Computed values

Crystal  Symmetry  System  Functional  Result  expt.
SrZnSe2  P-4m2  -  r2SCAN+rVV10  mass per unit volume 4.22 g cm⁻³; formation energy ΔEcp relative to the most competing phases 327 meV/atom; cohesive energy 3.54 eV per atom  -
Ba3P4  Fdd2  -  r2SCAN+rVV10  mass per unit volume 4.26 g cm⁻³; formation energy ΔEcp relative to the most competing phases -36 meV/atom; cohesive energy 4.17 eV per atom  -
2H-WSe2  P6_3/mmc  -  r2SCAN+rVV10  mass per unit volume 9.15 g cm⁻³; formation energy ΔEcp relative to the most competing phases -614 meV/atom; cohesive energy 5.21 eV per atom  density 9 g/cm³ (hexagonal), cohesive energy 5.13 eV per atom (heats of formation)
hexagonal FeInO3  -  -  r2SCAN+U  mass per unit volume 6.14 g cm⁻³; formation energy ΔEcp relative to the most competing phases 11 meV/atom  -
HfNbAs  Pnma  -  DFT-r2SCAN  mass per unit volume 10.70 g cm⁻³; formation energy ΔEcp relative to the most competing phases -97 meV/atom; cohesive energy 6.11 eV per atom; N(EF) 0.47 per eV per atom  -
ScNbTc  P4/nmm  -  r2SCAN+rVV10  mass per unit volume 7.16 g cm⁻³; formation energy ΔEcp relative to the most competing phases -15 meV/atom; cohesive energy 6.17 eV per atom; N(EF) 0.54 per eV per atom  -
Pb2PtO6  Pnnm  -  DFT-r2SCAN  mass per unit volume 10.10 g cm⁻³; formation energy ΔEcp relative to the most competing phases 36 meV/atom; cohesive energy 4.01 eV per atom; N(EF) 0.02 per eV per atom  -
K3Nd(PO4)2  P21/m  -  r2SCAN+rVV10  mass per unit volume 3.81 g cm⁻³; formation energy ΔEcp relative to the most competing phases -48 meV/atom  density 3.75 g/cm³ (monoclinic, from lattice constants)
ZrSi2O6  C2/c  -  DFT-r2SCAN  mass per unit volume 3.50 g cm⁻³; formation energy ΔEcp relative to the most competing phases 58 meV/atom; cohesive energy 6.79 eV per atom  -
YU2Ni9  R-3m  -  DFT-r2SCAN  mass per unit volume 10.98 g cm⁻³; formation energy ΔEcp relative to the most competing phases -3 meV/atom; cohesive energy 5.03 eV per atom; N(EF) 0.78 per eV per atom  -
KTbZnO3  Cmcm  -  DFT-r2SCAN  mass per unit volume 5.28 g cm⁻³; formation energy ΔEcp relative to the most competing phases 105 meV/atom  -
PdSn  Pnma  -  DFT-r2SCAN  mass per unit volume 9.60 g cm⁻³; formation energy ΔEcp relative to the most competing phases -45 meV/atom; cohesive energy 4.19 eV per atom; N(EF) 0.25 per eV per atom  -
Pd5B  C2/m  -  DFT-r2SCAN  mass per unit volume 10.83 g cm⁻³; formation energy ΔEcp relative to the most competing phases 8 meV/atom; cohesive energy 4.66 eV per atom; N(EF) 0.31 per eV per atom  -
Ca4Pd3  C2/c  no spin  DFT-r2SCAN  mass per unit volume 4.46 g cm⁻³; cohesive energy 3.58 eV per atom; N(EF) 0.457 per eV per atom  -
ZnTi4N3  Cmcm  -  DFT-r2SCAN  mass per unit volume 5.62 g cm⁻³; formation energy ΔEcp relative to the most competing phases 12 meV/atom; cohesive energy 5.88 eV per atom; N(EF) 0.38 per eV per atom  -
LiNbO2  P63/mmc  -  r2SCAN+rVV10  mass per unit volume 5.80 g cm⁻³; formation energy ΔEcp relative to the most competing phases -124 meV/atom; cohesive energy 6.18 eV per atom  -